First-principles data

Task: estimate the HSE06 hybrid DFT result for the (100) surface of Rb2VCl3F in Immm (8.4 Å film) (remark: not the ground state).
Answer: calculated band gap 2.80 eV

Q: What does HSE06 hybrid DFT give for Pd2AuBi4 in R-3m?
A: The calculated band gap is 0.00 eV.